CdSiBi2 (I-42d), (110) surface, 6.9 Å film / HSEsol / calculated bandgap energy 0.27 eV
Hf2 S1 Se1 Te2 (P3m1), N-on-S substitution (N(S)), 1/4 substitution / PBE+D3(BJ) / cell length a 3.729 Å / lattice constant c 12.64 Å / average bond length at the dopant site (3 nearest neighbors) 2.066 Å / change in cell volume per atom -1.852 %